{"compound": "InCu3", "space_group": "P63/mmc", "system": "point defect Sn_In, substituted fraction x = 1/6", "method": "SG4", "substitutional energy [eV]": -0.20}